Computed values

Crystal, Symmetry, Theory, Remark, net magnetic moment μ [μ_B/atom]
F₆NO₆PZr₂, I4₁md, HSEsol, -, 0.00
Li-Mn-Ga compound LiMn₂Ga, P4/mmm, r²SCAN, -, 0.00
Zr-Co-Pd-Pb compound Zr₄CoPd₄Pb₄, P4̄2m, r²SCAN, the magnetic order is undecided, 0.08
cobalt palladium phosphide CoPdP, Pnma, r²SCAN, -, 0.00
GeO₄Ti, Cmmm, r2SCAN+U, -, 0.00
beryllium nickel oxide Be₅NiO₄, P4̄m2, r²SCAN, -, 0.00
copper peroxide, C2/c, r2SCAN+U, -, 0.00
TiIrBe2, Fm-3m, r²SCAN, -, 0.00